According to r2SCAN+rVV10 with HSE06 band edges, O on Se's site in γ-GaSe (R3m) (site 3a at 0 0 0.29, in the growth that favours it most) has a formation energy with Fermi level in mid gap of 0.92 eV.
According to DFT (r2SCAN), the (100) surface of In2O3 (Pbcn) (ending in O over In) has a filled surface states above valence top of 0.36 eV and a tensile surface stress averaged over directions of -0.3 N/m.